{"formula": "VO₂", "sg": "Pnnm", "case": "at the lattice parameters of MnO₂", "xc": "r²SCAN", "net magnetization [μB/atom]": 0.00}
{"formula": "TaNbV₂N₄", "sg": "Pmm2", "xc": "GGA-PBEsol", "E_f [eV per atom]": -1.35}